crystal	space group	system	method	result
LaCuTeS	P2$_{1}$/c	-	DFT-HSE06	calculated minimum direct band gap 1.05 eV; calculated band gap with SOC 0.84 eV
Ca$_{18}$HfOsMo$_{4}$O$_{36}$	P$\bar{3}$	-	DFT-r2SCAN	mass density 4.07 g/cm^3; decomposition energy ΔE$_{d}$ (compound minus competing phases) 13 meV atom⁻¹; E$_{coh}$ 5.83 eV per atom
CaCuMnO$_{4}$	Pmc2$_{1}$	-	r²SCAN+U	calculated minimum direct band gap 0.50 eV
IrSiP$_{3}$	Pc	-	DD-r²SCANH with spin-orbit coupling	DD-r2SCANH minimum direct gap minus fundamental gap 0.13 eV
InB$_{3}$P$_{4}$	I$\bar{4}$2m	(100)-oriented surface	DFT-r2SCAN	γ$_{surf}$ 0.6 J/m2
MgMo$_{3}$B$_{8}$	C2/m	-	DFT-r2SCAN	bulk modulus K 264 GPa
SrPbW$_{2}$O$_{8}$	I$\bar{4}$	point defect $\mathrm{La_{Sr}}$	the study of a defect in HSE06 (with r²SCAN+rVV10's lattice and size correction)	donor level below the CBM (HSE06) 0.65 eV; HSE06-calculated depth ΔE of the deepest defect level from the closer of E$_{c}$ and E$_{v}$ 0.65 eV
Li$_{2}$MnTiO$_{4}$	P4$_{1}$22	-	r²SCAN+U	maximum magnetic moment on an individual atom 4.14 μ_B; spontaneous magnetization 0.00 T; energy change from FM to the most stable non-FM ordering -37.6 meV per magnetic atom
KNbN2	P41212	-	LAK	volume per atom 19 Å³ per atom
ordered LiGa$_{0.5}$Al$_{0.5}$Si$_{2}$As$_{4}$	P$\bar{4}$	-	derived from HSE06, and from the study of doping limits (r²SCAN, against HSE06's band edges)	separation of the n-type and p-type Fermi-level pinning energies 0.69 eV
La$_{4}$Ni$_{13}$Br	R$\bar{3}$m	-	DFT-r2SCAN	mass density 7.29 g/cm^3; decomposition energy ΔE$_{d}$ (compound minus competing phases) 56 meV atom⁻¹; E$_{coh}$ 4.67 eV per atom; Fermi-level density of states 0.53 per eV per atom
Ac$_{3}$Ge$_{2}$C$_{12}$	P$\bar{3}$m1	-	r²SCAN+rVV10	net magnetic moment μ 0.0 μB per atom
LiBiO$_{2}$(OH)$_{2}$	C2/m	-	r²SCAN+rVV10	calculated band gap 1.8 eV
MnFe$_{14}$Ga	Cmmm	(001)-oriented surface	DFT-r2SCAN	oxygen adsorption energy calculated with the r²SCAN functional -1.22 eV
Rb$_{5}$Ba$_{3}$WSb$_{3}$O$_{16}$	P1	-	DFT-r2SCAN	calculated band gap 3.6 eV
SrBe$_{4}$O$_{5}$	P321	-	DFT-HSE06	calculated band gap 5.8 eV